Computed values

Task: estimate the DFT-r2SCAN result for the Pd atom at the [1-210]-axis symmetric tilt grain boundary on the (10-12) plane of hcp Ru (solute coverage of one atom per 0.69 nm²) (remark: this method missed its lab check).
Answer: segregation energy from a substitutional site in bulk Ru (negative if bound) (most stable site) -0.33 eV

Q: What does ωB97M-V//ωB97X-D3(BJ) give for the gas-phase dissociative ionization e⁻ + Si(allyl)(OMe)3 → Si(allyl)(OMe)2⁺ (rearranged) + OCH3 + 2 e⁻ (remark: not checked against measurements)?
A: The thermochemical threshold energy at 0 K is 11.03 eV.

Q: What does r²SCAN ΔSCF on r²SCAN+rVV10 geometries give for a C atom (bonded to O and Mo, and to O of the surface) of intact adsorbed Mo(CO)6 on (2×2) phase of fcc-site O on Ir(111) at 1/4 ML coverage (θ = 0.98 nm⁻²) (remark: not checked against measurements; partly dissociated, with a bond stretched by over 18%; at best metastable, as a reacted form is lower; a bond of the surface opens)?
A: The core-level C 1s binding-energy shift (relative to C bonded to O and Mo in gaseous hexacarbonylmolybdenum, after adding the adsorbate-free surface's work function) is -0.84 eV, the initial-state part of the C 1s shift (relative to C bonded to O and Mo in gaseous hexacarbonylmolybdenum, after adding the adsorbate-free surface's work function) is 1.97 eV and the final-state (screening) part of the C 1s shift (relative to C bonded to O and Mo in gaseous hexacarbonylmolybdenum, after adding the adsorbate-free surface's work function) is -2.81 eV.

Task: estimate the DFT-r2SCAN result for an O atom (bonded to 1 In, 1 Ga and 1 Zn; 2.71 Å from the defect) at interstitial H (charge -1; as H on metal; nearest metals Zn at 1.7 Å, In at 1.8 Å, Zn at 2.9 Å, Ga at 3.2 Å and In at 3.4 Å) in amorphous InGaZnO4 cooled from the melt at 270 K/ps (remark: such values missed their lab check; a learned potential made the glass; usually not the lowest form at this charge; includes a lasting rearrangement of the glass).
Answer: quadrupole coupling C_Q of ¹⁷O 4.11 MHz and field-gradient asymmetry η 0.72

Task: estimate the CCSD(T)//ωB97X-D3(BJ) result for the gas-phase dissociation SiOI → SiI + O (remark: not checked against measurements).
Answer: bond dissociation energy at 0 K 5.60 eV

Q: What does r²SCAN+rVV10 give for the reaction CH3* + H* → CH4(g) (recombinative desorption) at neighbouring atoms of two dimers in one row (Si-CH3 and Si-H) on (001)-(2×1) surface of Si, clean away from the reaction site (2.36 nm² surface cell)?
A: The zero-point correction to the activation barrier is -0.12 eV and the zero-point correction to the reaction energy (to the separated products) is -0.01 eV.

Q: What does r²SCAN+rVV10 on rev-vdW-DF2 geometries give for an ordered monolayer of the carboxylic acid C13H10O2 (R-COOH → RCOO* + ½ H2, R = biphenyl-4-yl) on clean Mo(110) (4.77 molecules/nm², 2 per cell) (remark: not checked against measurements)?
A: The reaction energy per molecule (from the uncoated surface and the gas, negative if favourable) is -2.97 eV and the work function of the uncoated surface is 4.76 eV.

Q: What does RPBE-D3//r²SCAN+rVV10 give for pyrrole adsorbed on hydroxylated monoclinic ZrO2(-111), with 4.5 bridging OH per nm² (coverage 0.75 per nm², intact) (remark: not checked against measurements)?
A: The adsorption energy (negative if bound) is -0.90 eV.

Task: estimate the r²SCAN+rVV10 result for polar orthorhombic Hf0.5Zr0.5O2 (space group 29) with a cation-site Ge fraction of 6.25% ((111)-oriented film, ε = -2% (biaxial), one Hf15Zr15Ge2O64 special quasirandom structure, monodomain, x1 along the long cell axis, x3 along P referenced to fluorite) (remark: not checked against measurements).
Answer: piezoelectric constant d33,f of a clamped film (along its normal) -10.19 pm/V

Q: What does transition-state theory on optB88-vdW//r²SCAN+rVV10 give for the reaction [C4H7O2]* + Ru(tmm)(CO)3 → [C4H7O2]Ru(tmm)(CO)2* + CO (Ru(tmm)(CO)3 = tricarbonyl(trimethylenemethane)ruthenium) at a full inhibitor layer of butanoic acid (bound by nPrCOOH + OH* → C4H7O2* + H2O; 3.4 per nm²) on amorphous SiO2 film surface with an areal OH density of 4.1/nm² (1.45 nm² slab cell, gas phase at 10 Pa) (remark: not checked against measurements; an unconfirmed saddle; one patch of a glass that a learned potential made; the slab has a lower form; with estimated vibrations)?
A: The log10 of the net rate per site in s⁻¹, ignoring competing reactions (150 °C) is -14.0, the log10 of the net rate per site in s⁻¹, ignoring competing reactions (250 °C) is -11.7 and the log10 of the net rate per site in s⁻¹, ignoring competing reactions (350 °C) is -10.0.

Task: estimate the rev-vdW-DF2//r²SCAN+rVV10 result for AlMe3 adsorbed on hydroxylated bixbyite In2O3(111), with 3.4 bridging OH per nm² (molecular adsorption, coverage 0.56 nm⁻²) (remark: not checked against measurements; counts from the monomer, though the vapour can be largely dimers; at best metastable, as a reacted form is lower in r2SCAN+rVV10).
Answer: adsorption energy (negative if bound) -1.73 eV

Q: What does optB88-vdW//rev-vdW-DF2 give for the dissociation of adsorbed CH2CN into adsorbed CHCN and H on Cu(111) (remark: not checked against measurements)?
A: The reaction energy (each species adsorbed separately) is 0.70 eV.